First-principles data

When Heusler Co2FeGe (Fm-3m) is calculated with PBEsol, the current-weighted electron mean free path at 300 K is 17 nm and the current polarization (j$_{maj}$ − j$_{min}$)/(j$_{maj}$ + j$_{min}$) is 96 %.